First-principles data

At the r2SCAN meta-GGA level, Al5N2P3 (space group R3m) (ε_[11-20] = -2.4%, uniaxial) shows a unit cell dimension c of 44.46 Å, a volumetric mass density of 2.665 g/cm³, a mean NN distance of 2.076 Å, a minimum first-shell distance around N of 1.893 Å, a maximum first-shell bond length around nitrogen of 2.157 Å and an avg. transverse strain ε_T of 0.597 %.

At the r2SCAN meta-GGA level, Zn4HgSSe4 (space group R3m) (under biaxial strain of +0.5% in the (10-10) plane) (remark: without LO-TO splitting) shows a highest phonon wavenumber at q = 0 (without LO–TO splitting) of 314 cm-1.

According to GGA-PBEsol, CsNS3 (space group R3m) has a formation enthalpy of -0.1 eV per atom.

According to HSEsol, ScZn2 (space group Imma) (on the lattice of TmZn2) has a calculated bandgap energy of 0.0 eV.